First-principles data

| Compound | Space group | System | Method | Remark | Formation energy [eV] |
|---|---|---|---|---|---|
| cubic Ir7 V1 | Fm-3m | neutral oxygen interstitial, 32-atom supercell, Ir-rich conditions | HSE | doubtful: it includes the strain energy of another functional's geometry | 0.54 |
| NaBe4As3 | R-3m | neutral Na vacancy, 32-atom cell, from the pure elements | r²SCAN | - | 1.98 |
| rhombohedral Ge3 Si8 Sn3 | R3m | neutral germanium monovacancy (site 2 of 3), pure-element reservoirs, 42-atom supercell | HSE | doubtful: it includes the strain energy of another functional's geometry | 2.21 |
| monoclinic Cu11 Sb3 | Pm | neutral copper-on-antimony antisite defect (site 1 of 3), 28-atom supercell, Cu-rich conditions | r²SCAN+SOC | doubtful: it includes the strain energy of another functional's geometry | 0.35 |
| cubic Fe4 Hf1 Pd1 | F-43m | neutral iron monovacancy, pure-element reservoirs, 24-atom supercell | PET-OMat-S (machine-learned potential) | - | 1.77 |
| Sn3O4 | Pbam | neutral Sn vacancy (6-fold site), 42-atom cell, Sn-rich | GGA-PBEsol | - | 4.16 |
| tetragonal La4 Pd1 Rh1 | P4/mcc | neutral oxygen interstitial, pure-element reservoirs, 24-atom supercell | MACE-MPA-0 (machine-learned potential) | - | -5.30 |
| rhombohedral Cu3 Ni3 Ti2 | R32 | neutral nickel-on-titanium antisite defect, pure-element reservoirs, 32-atom supercell | DFT-LDA | doubtful: it includes the strain energy of another functional's geometry | 2.27 |